DFT results

With PBEsol on HSE06 geometries, we obtain for the (N$_\text{O}$ + W$_\text{Hf}$) complex in hafnium zirconate in Pc (polar orthorhombic phase, Hf and Zr in alternate (001) planes, charge 0, spin 1/2, on the O site with 2 Hf and 1 Zr at a mean 2.11 Å, about C1 symmetry, nucleus: O with 1 W at 2.01 Å, 1 Hf at 2.05 Å and 1 Zr at 2.19 Å, 2.01 Å from the atom with the most spin) an isotropic ¹⁷O hyperfine coupling a of 2.09 MHz, an axial ¹⁷O hyperfine coupling b (A∥ = a + 2b) of -4.58 MHz and a net spin on the atom (in its Voronoi cell) of 0.046 electrons.